Computed values

formula	space group	method	remark	heat of formation [eV/atom]	measured
monoclinic Si4CSn3	Pm, no. 6	MACE-MPA-0 (machine-learned potential)	-	0.28	-
Cu3In4Sn	P4mm	PBE+D3	doubtful: it includes the strain energy of another functional's geometry	0.10	-
tetragonal Zr2CaBaO6	P4/mmm, no. 123	r2SCAN	-	-3.50	-
tetragonal AlGa2Fe9	I4/mmm, no. 139	PBE	-	-0.12	-
rhombohedral GeSn2C2	R3m, no. 160	r²SCAN+rVV10	doubtful: it includes the strain energy of another functional's geometry	0.67	-
chalcopyrite MgSiAs2	-	rVV10	-	-0.30	-
Ga3AlP2Bi2	Amm2	revPBE	-	-0.13	-
LuGa2AlS6	R3	r²SCAN+rVV10	doubtful: it includes the strain energy of another functional's geometry	-1.23	-
orthorhombic Al2ScYN4	Pmm2, no. 25	LDA	-	-1.71	-
Ta6HfSiC4	P-6m2	MACE-MPA-0 (machine-learned potential)	-	-0.52	-
monoclinic FePdCo2	P2_1/m, no. 11	optB88-vdW	doubtful: it includes the strain energy of another functional's geometry	0.09	-
hexagonal Pt6GeSi2	P-6, no. 174	PET-OMAD-S (machine-learned potential)	-	-0.58	-
LuAgPF	R3m	PBE+D3(BJ)	-	-1.57	-
orthorhombic ZrSiO4	Fmmm, no. 69	MACE-MPA-0 (machine-learned potential)	-	-3.06	ZrSiO4 (zircon, I41/amd): formation enthalpy = -2023.8 kJ/mol (298 K)
rhombohedral ScSbSe2Te	R3m, no. 160	PBE+D3(BJ)	-	-0.92	-
cubic ordered Mg0.75Zn0.25Se	Pm-3m, no. 221	PBEsol	-	-1.09	-
L10 MnGa	P4/mmm	optB88-vdW	-	-0.05	-
rock-salt LiBr	-	LDA	-	-1.82	formation enthalpy = -83.9 kcal/mol (NaCl type, 298 K)
trigonal Hf2VS3Se3	P3m1, no. 156	vdW-DF-cx	doubtful: it includes the strain energy of another functional's geometry	-1.37	-
trigonal ordered Sn0.125Si0.875C	P3m1, no. 156	PBE	-	-0.06	-
Sn3GePb3	Cm	r2SCAN	-	0.13	-
orthorhombic ordered NbS1.5Te0.5	Imm2, no. 44	PET-MAD-S 1.6 (machine-learned potential)	doubtful: it includes the strain energy of another functional's geometry	-1.05	-
orthorhombic Zn3PAs	Cmme, no. 67	r2SCAN	-	-0.05	-
CaMnF5	C2/c	PBE+U	-	-3.43	-
tetragonal Fe9ErSi4	I4/mcm, no. 140	PBE	-	-0.39	-
rhombohedral ordered In0.5Ga1.5O3	R32, no. 155	SevenNet-l3i5 (machine-learned potential)	-	-1.73	-
monoclinic W3Zr3C5	Cm, no. 8	r2SCAN	-	-0.55	-
hexagonal Zn5Ce	P6/mmm, no. 191	MACE-MPA-0 (machine-learned potential)	-	-0.25	-
Li2HN	R3m	PBE	-	-0.43	Li2HN (cubic): formation enthalpy = -221 kJ/mol (298 K)
WNbO4	P-6m2	LDA	doubtful: it includes the strain energy of another functional's geometry	-2.45	-
monoclinic Al2Mg2Sr	Cm, no. 8	PBE	-	-0.10	-
orthorhombic HfNbSi2	Pmmn, no. 59	PBEsol	-	-0.49	-